Crystal	Case	Theory	Remark	Result
monoclinic HfO2	sulfur-sulfur pair (S_O–S_O), global-minimum configuration found for each charge state	HSE06 hybrid DFT	not checked against measurements	transition level above valence band (0/-1) 5.48 eV; pressure coefficient of the transition level's height above the valence band (0/-1) 21 meV/GPa; pressure coefficient of the transition level's depth below the conduction band (0/-1) -20 meV/GPa
amorphous In-Ga-Zn oxide (In:Ga:Zn = 1:2:1)	Zn atom (neighbours O at 2.01, 2.04 and 2.13 Å; H at 1.76 Å; nearest metal Ga at 2.69 Å; 1.72 Å from the defect) at an O vacancy holding one H (charge 0; as H on metal; the missing O was bonded to 2 Ga and 1 Zn; nearest metals Zn at 1.7 Å, Ga at 1.9 Å, Ga at 1.9 Å, Ga at 3.1 Å and Zn at 3.3 Å)	r2SCAN meta-GGA	a learned potential made the glass; it may ionize in a larger cell; this form is never the stable one in HSE06	net s spin on the atom (in its PAW sphere) 0.032 electrons; net p spin on the atom (in its PAW sphere) 0.029 electrons; net d spin on the atom (in its PAW sphere) 0.017 electrons
(2×1)-reconstructed Si(100) surface with each dimer atom capped by a single H	etch step F2(g) → F (on the site's neighbour Si) + F (on the site's neighbour Si), with the surface's Si-Si and Si-Si parted (the first reaction of F2 near the C-Si back bond of (*Si)2(*SiH)CH; C in place of the reacting Si atom), simulation box with 1.18 nm² in-plane area	rev-vdW-DF2//r2SCAN+rVV10	not checked against measurements	reaction energy (from the separated reactants to the product) -5.36 eV
clean rutile SnO2 (110) surface	ordered monolayer of the phosphonic acid C11H23O3P (R-PO(OH)2 → RPO3H* + H*, R = undec-10-enyl, H* on a surface anion), coverage 3.11 molecules nm⁻², 2 per surface cell	r2SCAN+rVV10 on rev-vdW-DF2 geometries	this kind of calculation missed its lab check; sensitive to the slab's thickness; such changes were mostly too negative; a proton has passed between the heads, so the equation gives their average form	change in work function on coating (the step in the vacuum level, with no band bending) -1.21 eV